diamond-cubic carbon, chlorine hopping between interstitial positions, q = +1 / HSE06 hybrid DFT / barrier to long-range migration in three dimensions: 0.87 eV
bulk 2H-molybdenum disulfide, sodium hopping between interstitial positions, q = +1 / r2SCAN meta-GGA (remark: r2SCAN's barrier changed by -0.16 eV from the smaller supercell to the larger, so it may not be converged in the cell's size; this method missed its lab check) / barrier height for (0 0 1) in-plane migration: 1.18 eV
zinc-blende gallium arsenide, nitrogen hopping between interstitial positions, q = -1 / r2SCAN meta-GGA / barrier to long-range migration in three dimensions: 1.61 eV
double perovskite La2MgGeO6, magnesium hopping between interstitial positions, ion charge: 2, path: the easiest / r2SCAN on a learned potential's paths / barrier height for migration: 0.18 eV
ZnRuO4 (space group P2/c), zinc vacancy diffusion, ion charge: 2, path: the easiest / r2SCAN on a learned potential's paths / barrier height for migration: 1.26 eV
Y2O3 (space group Ia-3), Ge migration by the interstitial mechanism, bixbyite, charge +4 / r2SCAN meta-GGA / barrier to long-range migration in three dimensions: 1.98 eV
zircon-type hafnium silicate, palladium hopping between interstitial positions, q = +2 / HSE06 hybrid DFT / E_mig along [0 0 1]: 0.94 eV
Ge5As2Te8 (space group P-3m1), tellurium vacancy diffusion, path: the easiest / r2SCAN+rVV10 on a learned potential's paths / barrier height for migration: 1.01 eV
α-quartz silica, carbon hopping between interstitial positions, q = 0 / RPA+ on HSE06's orbitals (remark: The r2SCAN search in 72 sites also met a path whose top is at only about 2.5 eV; The lowest form's or the saddle's largest moves, in the smaller cell and then in HSE06, add up to over 0.8 Å, so HSE06's value is less sure; In earlier runs, with structures that HSE06 relaxed itself, its barrier was 3.09 eV, so r2SCAN's may not suit this or the later methods; this method missed its lab check) / E_mig for diffusion in three dimensions: 3.29 eV
Ga2O3 (space group C2/m), As migration by the interstitial mechanism, β-phase, charge +3 / r2SCAN meta-GGA / E_mig along [0 1 0]: 0.72 eV / Em in the (1 0 0) plane (upper bound): 1.78 eV / upper bound to the energy barrier for migration in three dimensions: 1.90 eV
ordered zinc-blende SiGe, carbon hopping between interstitial positions, q = 0 / HSE06 hybrid DFT / E_mig for diffusion in three dimensions: 0.89 eV
rutile tin dioxide, sulfur hopping between interstitial positions, q = +2 / RPA+ on HSE06's orbitals (remark: this method missed its lab check) / migration energy Em parallel to [0 0 1]: 1.29 eV